Crystal, Case, Method, Remark, QTAIM charge of the reacting In atom in the transition state [e], QTAIM charge of the reacting P atom in the transition state [e], QTAIM charge of the reacting Cl atom in the transition state [e], QTAIM charge of the reacting H atom in the transition state [e]
(110)-oriented InP with a clean surface, "etch step *InCl + HCl(g) → *InCl-Cl + H (on 1 P), where Cl is shared with In (HCl splitting its H-Cl bond; once the site has reacted with 1 HCl), 1.47 nm^2 surface supercell", r²SCAN+rVV10, the saddle covers only a later part of the step, 1.31, -0.12, -0.68, -0.47